DFT results

* rhombohedral SrTl$_2$Sb$_2$ (R-3m): PET-OMat-S (machine-learned potential) (remark: without LO-TO splitting) highest optical phonon frequency at Γ 123 cm⁻¹
* Pb3Sn2S3Se2 (R3m), at 0.5 GPa: GGA-PBEsol (remark: without LO-TO splitting) highest optical phonon frequency at Γ 228 cm⁻¹
* orthorhombic YPd (Cmcm), uniaxially strained by +2.4% along [010]: MEAM (force field) (remark: without LO-TO splitting) highest optical phonon frequency at Γ 193 cm⁻¹
* triclinic BaBS$_3$ (P1): r²SCAN (remark: without LO-TO splitting) highest optical phonon frequency at Γ 949 cm⁻¹